First-principles data

We ran r²SCAN on a CoMg$_{2}$Sn(0001) slab (P6$_{3}$/mmc, No. 194) (8.6 Å thick film) and found that its mean distance to the nearest neighbour is 2.678 Å, its distance between the film's outermost nuclei is 7.102 Å and its shortest distance between two atoms is 2.537 Å. We ran r²SCAN on a CoRu$_{2}$(11$\bar{2}$0) slab (P$\bar{6}$m2, No. 187) (7.9 Å thick film) and found that its mean distance to the nearest neighbour is 2.492 Å, its distance between the film's outermost nuclei is 6.570 Å and its shortest distance between two atoms is 2.412 Å. When a Ge$_{2}$HfO$_{6}$Ti(11$\bar{2}$0) slab (R3m, No. 160) (11.2 Å thick film) is calculated with HSE, the mean distance to the nearest neighbour is 1.839 Å, the distance between the film's outermost nuclei is 13.87 Å and the shortest distance between two atoms is 1.723 Å. We ran HSE on a F$_{6}$Pb$_{2}$Sr(001) slab (Immm, No. 71) (18.6 Å thick film) and found that its mean distance to the nearest neighbour is 2.485 Å, its distance between the film's outermost nuclei is 16.40 Å and its shortest distance between two atoms is 2.403 Å. We ran r²SCAN on the (001) surface of IrRh8 (I4/mmm) (3.8 Å film) and found that its mean distance to the nearest neighbour is 2.554 Å, its distance between the film's outermost nuclei is 1.844 Å and its shortest distance between two atoms is 2.525 Å. We ran r²SCAN on a Pt$_{5}$Sn(100) slab (C2/m, No. 12) (16.7 Å thick film) and found that its mean distance to the nearest neighbour is 2.721 Å, its distance between the film's outermost nuclei is 15.08 Å and its shortest distance between two atoms is 2.671 Å. We ran GGA-PBEsol on an As$_{2}$Au$_{2}$BaCa(11$\bar{2}$0) slab (P$\bar{3}$m1, No. 164) (8.9 Å thick film) and found that its mean distance to the nearest neighbour is 2.729 Å, its distance between the film's outermost nuclei is 6.860 Å and its shortest distance between two atoms is 2.523 Å. We ran r²SCAN on the (010) surface of CdSn5Se6 (C2/m) (12.5 Å film) and found that its mean distance to the nearest neighbour is 2.752 Å, its distance between the film's outermost nuclei is 10.78 Å and its shortest distance between two atoms is 2.663 Å. We ran HSE on an orthorhombic silver indium selenide(010) slab (12.8 Å thick film) and found that its mean distance to the nearest neighbour is 2.576 Å, its distance between the film's outermost nuclei is 11.65 Å and its shortest distance between two atoms is 2.471 Å. When an As$_{2}$Ga$_{3}$InP$_{2}$(010) slab (Cm, No. 8) (6.0 Å thick film) is calculated with r²SCAN, the mean distance to the nearest neighbour is 2.386 Å, the distance between the film's outermost nuclei is 4.508 Å and the shortest distance between two atoms is 2.315 Å. We ran GGA-PBEsol on a slab cut parallel to the (110) plane of AgMgY$_{2}$ (~10 Å thick, outermost Ag replaced by Cd) and found that its mean distance to the nearest neighbour is 3.097 Å, its height between the outermost atoms is 8.048 Å and its distance from a replaced site to the nearest atom of the rest of the film is 3.135 Å. We ran HSE on an Ac$_{2}$MgO$_{4}$(100) slab (I4/mmm, No. 139) (9.8 Å thick film) and found that its mean distance to the nearest neighbour is 2.178 Å, its distance between the film's outermost nuclei is 8.421 Å and its shortest distance between two atoms is 1.972 Å. When a (110) film of NiAl5 (about 8 Å thick, with Ti for the outermost Al) is calculated with GGA-PBEsol, the mean distance to the nearest neighbour is 2.539 Å, the height between the outermost atoms is 6.021 Å and the distance from a replaced site to the nearest atom of the rest of the film is 2.499 Å. We ran r²SCAN on a CoCu$_{4}$Pt(10$\bar{1}$0) slab (P$\bar{3}$m1, No. 164) (13.5 Å thick film) and found that its mean distance to the nearest neighbour is 2.477 Å, its distance between the film's outermost nuclei is 12.33 Å and its shortest distance between two atoms is 2.376 Å. We ran r²SCAN on the (110) surface of Sc8RuCu2 (C2/m) (8.9 Å film) and found that its mean distance to the nearest neighbour is 2.583 Å, its distance between the film's outermost nuclei is 8.463 Å and its shortest distance between two atoms is 2.394 Å. When the (11-20) surface of hexagonal Gd2O3 (P-3m1) (7.4 Å film) is calculated with GGA-PBEsol, the mean distance to the nearest neighbour is 2.187 Å, the distance between the film's outermost nuclei is 5.746 Å and the shortest distance between two atoms is 2.113 Å. When a Pt$_{2}$Te(0001) slab (P6$_{3}$/mmc, No. 194) (13.0 Å thick film) is calculated with r²SCAN, the mean distance to the nearest neighbour is 2.651 Å, the distance between the film's outermost nuclei is 11.59 Å and the shortest distance between two atoms is 2.604 Å. We ran GGA-PBEsol on a CrRu$_{2}$(001) slab (C2/m, No. 12) (12.0 Å thick film) and found that its mean distance to the nearest neighbour is 2.543 Å, its distance between the film's outermost nuclei is 10.32 Å and its shortest distance between two atoms is 2.500 Å. When the (10-10) surface of Ra2SrPo3 (P-3m1) (17.4 Å film) is calculated with GGA-PBEsol, the mean distance to the nearest neighbour is 3.436 Å, the distance between the film's outermost nuclei is 16.89 Å and the shortest distance between two atoms is 3.278 Å. We ran GGA-PBEsol on a triiron silicide(0001) slab (P6$_{3}$/mmc, No. 194) (6.1 Å thick film) and found that its mean distance to the nearest neighbour is 2.446 Å, its distance between the film's outermost nuclei is 4.254 Å and its shortest distance between two atoms is 2.442 Å. When a HfN$_{2}$Zr(11$\bar{2}$0) slab (P$\bar{6}$m2, No. 187) (7.9 Å thick film) is calculated with r²SCAN, the mean distance to the nearest neighbour is 2.156 Å, the distance between the film's outermost nuclei is 6.338 Å and the shortest distance between two atoms is 2.063 Å. When a B$_{2}$CoIrSr(100) slab (I$\bar{4}$m2, No. 119) (5.6 Å thick film) is calculated with r²SCAN, the mean distance to the nearest neighbour is 2.222 Å, the distance between the film's outermost nuclei is 4.184 Å and the shortest distance between two atoms is 1.956 Å. When an Al$_{3}$PtRhRu(010) slab (Amm2, No. 38) (4.2 Å thick film) is calculated with r²SCAN, the mean distance to the nearest neighbour is 2.563 Å, the distance between the film's outermost nuclei is 2.259 Å and the shortest distance between two atoms is 2.523 Å. When an Au$_{2}$Bi$_{2}$Sn(010) slab (P2$_{1}$/m, No. 11) (4.3 Å thick film) is calculated with r²SCAN, the mean distance to the nearest neighbour is 2.807 Å, the distance between the film's outermost nuclei is 3.057 Å and the shortest distance between two atoms is 2.803 Å. We ran GGA-PBEsol on a slab cut parallel to the (110) plane of AlGaGe (thickness ≈ 11 Å, indices referred to the ordered cell, Mg substituted for the outermost Al) and found that its mean distance to the nearest neighbour is 2.657 Å, its height between the outermost atoms is 9.450 Å and its distance from a replaced site to the nearest atom of the rest of the film is 2.748 Å. We ran GGA-PBEsol on a CeKSe$_{4}$(100) slab (P4/nbm, No. 125) (9.4 Å thick film) and found that its mean distance to the nearest neighbour is 2.676 Å, its distance between the film's outermost nuclei is 7.822 Å and its shortest distance between two atoms is 2.424 Å. We ran HSE on a CsF$_{6}$FeGa(11$\bar{2}$0) slab (P312, No. 149) (10.8 Å thick film) and found that its mean distance to the nearest neighbour is 1.992 Å, its distance between the film's outermost nuclei is 10.48 Å and its shortest distance between two atoms is 1.764 Å. We ran HSE on the (100) surface of KIO2F2 (Pca21) (8.3 Å film) and found that its mean distance to the nearest neighbour is 2.000 Å, its distance between the film's outermost nuclei is 7.255 Å and its shortest distance between two atoms is 1.760 Å. When the (100) surface of Ba2Mg6In (C2/m) (10.6 Å film) is calculated with r²SCAN, the mean distance to the nearest neighbour is 3.114 Å, the distance between the film's outermost nuclei is 9.044 Å and the shortest distance between two atoms is 2.878 Å. When the (1 0 0) surface of Ag2KPSe4 (I-42m) (10.3 Å thick layer) is calculated with HSE, the mean distance to the nearest neighbour is 2.465 Å, the distance between the film's outermost nuclei is 9.772 Å and the shortest distance between two atoms is 2.198 Å. We ran r²SCAN on the (110) surface of V4MoIr5 (P4/mmm) (3.9 Å film) and found that its mean distance to the nearest neighbour is 2.479 Å, its distance between the film's outermost nuclei is 2.223 Å and its shortest distance between two atoms is 2.439 Å. We ran r²SCAN on an AsS$_{5}$Sc$_{6}$(010) slab (C2/m, No. 12) (16.5 Å thick film) and found that its mean distance to the nearest neighbour is 2.569 Å, its distance between the film's outermost nuclei is 15.01 Å and its shortest distance between two atoms is 2.450 Å.